Compound & System & Method & Remark & Log10 of the defect's diffusivity in cm²/s (charge +1, at 100 °C) & Log10 of the defect's diffusivity in cm²/s (charge +1, at 200 °C) & Log10 of the defect's diffusivity in cm²/s (charge +1, at 300 °C) \\
\hline
interstitial hydrogen in low-density amorphous InGaZnO$_4$ (5.53 g/cm³) & 168-atom supercell, sample 5 & HISS + transition-state theory with r²SCAN prefactors & a learned potential made the glass; the activation energy is too high, to judge by measurements & -22.9 & -18.3 & -15.4 \\